DFT results

Compound, Symmetry, System, Theory, Remark, Result, experiment
PbSi3C4, P3m1, -, PBE, doubtful, static permittivity 13, -
LaO6Sc2Y, "P-3m1, #164", under biaxial strain of -1.5% in the (0001) plane, r2SCAN, -, strain normal to the (0001) plane 1.523 %, -
B2 AuLu, "Pm-3m, #221", under biaxial strain of +3% in the (001) plane, LAK, -, "mean Fermi velocity 7.634 10⁵ m/s; mean in-plane stress, positive in tension 2.900 GPa", -
CuGe4Mn3Y2, "Pmm2, #25", -, PBE, -, net moment 0.0 μB/atom, -
MoN2Ta, "P-6m2, #187", keeping the TaNbN2 lattice, vdW-DF-cx, -, density of states within about 0.2 eV of the Fermi level 0.478 states/eV per atom; mean Fermi velocity 4.562 10⁵ m/s, -
ordered AlSe0.5S0.5, "P63mc, #186", -, PBE+D3(BJ), -, volume 23 Å³/atom, -
Bi2CaMn, "P4/nmm, #129", under biaxial strain of -2% in the (110) plane, PBE, -, calculated band gap 0.0 eV, "unstrained Bi2CaMn (P4/nmm): band gap = 0 eV (a metal, no gap)"
ordered CdS0.8Te0.2, "I-4m2, #119", -, HSE06, -, calculated smallest direct gap 1.489 eV, "CdS0.8Te0.2 (alloy, wurtzite, P63mc): optical gap = 2.0 eV (film, direct allowed transition, optical transmission)"